First-principles data

One CO2 molecule in a-SiO2 with a low mass density (bottleneck aperture in one simulation box, ringed by 12 Si and 12 O atoms, centered 2.91 Å from the closest atom of the empty glass, 2.93 Å O-to-O closest contact) was studied in r2SCAN on r2SCAN+rVV10 geometries (remark: not checked against measurements; the glass is a bond-switching model; one of the path's saddles is unconfirmed, so the barrier may be too low; the top is approximate, as no saddle converged), where its overall permeation barrier along the optimal minimum-energy path (MEP) through the glass, referenced to the isolated gas species equals -0.08 eV and its diffusion energy barrier ΔE_diff (top of the easiest pathway through the glass, with the lowest-energy site as zero) equals 0.11 eV.